First-principles data

orthorhombic BrFOSn2 in No. 67 was studied in SevenNet-l3i5 (machine-learned potential), where its volume equals 21.4 Å³/atom.
Within DFT (PBEsol), trigonal CdO6PbTe in No. 149 is found to have a stiffness matrix element C33 of 114.5 GPa, a stiffness matrix element C44 of 27.82 GPa, a ν_VRH of 0.342, a longitudinal wave speed cL in a polycrystal of 4.635 km/s, a transverse sound velocity vt of the polycrystalline aggregate of 2.271 km/s and a θD from elastic constants of 319.1 K.
γ-FeSi2 (biaxially strained by +3.6% in the (001) plane) was studied in DFT-LDA, where its lowest zone-center optical phonon frequency (negative if imaginary) equals 281.8 cm⁻¹.
orthorhombic Al5As2P3 in No. 44 was studied in DFT (PBEsol), where its volume equals 21.4 Å³/atom.
rhombohedral CMgTi2 in No. 166 was studied in DFT (PBEsol), where its density of states within about 0.2 eV of the Fermi energy equals 0.550 states/eV per atom, its avg. Fermi velocity vF equals 2.568 10⁵ m/s, its Drude ħω_p (rms average over x, y and z) equals 2.791 eV, its ħω_p,c equals 2.439 eV, its ⟨ρλ⟩ (orientational average) equals 21.42 10⁻¹⁶ Ω m² and its resistivity–mean free path product in the basal plane equals 18.88 10⁻¹⁶ Ω m².
Within DFT (r2SCAN), monoclinic In2S2ScTe2 in No. 8 is found to have a density of states within about 0.2 eV of the Fermi energy of 0.343 states/eV per atom.
tetragonal CdLaZn4 in No. 123 was studied in hybrid DFT (HSE06), where its computed band-gap energy equals 0.00 eV.
CdSnSe2 in P4/mmm (on the lattice of CdHgSe2) was studied in WC, where its density of states within about 0.2 eV of the Fermi energy equals 0.189 states/eV per atom and its avg. Fermi velocity vF equals 7.704 10⁵ m/s.
Within DFT (PBEsol), monoclinic Ag2Au3 in No. 12 (biaxially strained by +1.2% in the (001) plane) is found to have a density of states within about 0.2 eV of the Fermi energy of 0.261 states/eV per atom, an energy relative to the unstrained structure of 1.708 meV/atom and a mean in-plane normal stress in the tension-positive convention of 1.428 GPa.
orthorhombic AlBGa2P4 in No. 38 was studied in r2SCAN+D4, where its volume equals 17.9 Å³/atom.
Within PET-OMat-S (machine-learned potential), tetragonal Ge2NiPd2Ru in No. 115 (uniaxially strained by +0.5% along [001]) (remark: without LO-TO splitting) is found to have a highest optical phonon frequency at Γ of 271 cm⁻¹.
Within DFT (PBEsol), hexagonal Pt2ScZn3 in No. 191 (biaxially strained by +1% in the (0001) plane) is found to have a density of states within about 0.2 eV of the Fermi energy of 0.554 states/eV per atom, an energy relative to the unstrained structure of 2.445 meV/atom and a mean in-plane normal stress in the tension-positive convention of 2.332 GPa.
tetragonal GeLaNRu in No. 129 was studied in DFT (PBEsol), where its density of states within about 0.2 eV of the Fermi energy equals 0.410 states/eV per atom, its modulus of rigidity (Hill average) equals 56.29 GPa, its Young's modulus (Voigt–Reuss–Hill average) equals 149.6 GPa, its stiffness matrix element C11 equals 183.6 GPa, its stiffness matrix element C12 equals 103.4 GPa and its stiffness matrix element C13 equals 124.4 GPa.
BeZnI4 in I222 was studied in DFT-LDA, where its computed band-gap energy equals 3.21 eV.
Within hybrid DFT (HSE06), CaWS4 in I41/a is found to have a computed direct band gap of 1.789 eV.
Within SCAN+rVV10, CaPtGaAl2 in I4mm is found to have a volume of 18.8 Å³/atom.
In4Sb3As in Pm-3m was studied in hybrid DFT (HSE06), where its heat of formation equals 0.01 eV atom⁻¹.
tetragonal GaPPt5 in No. 123 (uniaxially strained by -3% along [110]) was studied in r2SCAN+SOC, where its volume equals 14.9 Å³/atom.
monoclinic CsIr3Rb2S6 in No. 8 was studied in r2SCAN+SOC, where its computed band-gap energy equals 1.54 eV.
Within DFT (PBEsol), rhombohedral F6NiSc in No. 148 (under 3 GPa pressure) is found to have a net magnetization of 0.12 μ_B/atom.
cubic GeIrMo in No. 216 (same cell size and shape as TiIrGe) was studied in DFT (PBEsol), where its density of states within about 0.2 eV of the Fermi energy equals 0.786 states/eV per atom, its avg. Fermi velocity vF equals 3.572 10⁵ m/s, its Drude ħω_p (rms average over x, y and z) equals 4.536 eV and its ⟨ρλ⟩ (orientational average) equals 9.640 10⁻¹⁶ Ω m².
triclinic AuIn2LuO6 in No. 2 was studied in DFT (PBEsol), where its bulk modulus B0 equals 136 GPa.
trigonal Ag2CuPt3 in No. 164 was studied in EAM (force field) (remark: without LO-TO splitting), where its highest optical phonon frequency at Γ equals 234 cm⁻¹.
TiO2-II in Pbcn (-1.5% biaxial strain in the (001) plane) was studied in DFT (PBEsol), where its lowest zone-center optical phonon frequency (negative if imaginary) equals 150.8 cm⁻¹, its mean electronic dielectric constant ε∞ equals 7.500 and its directionally averaged long-wavelength refractive index equals 2.739. In the lab, unstrained TiO2 (phase not stated) shows a refractive index of 2.9 (at 488 nm, 298 K). In the lab, unstrained TiO2 (rutile, P42/mnm) shows an electronic permittivity of 7.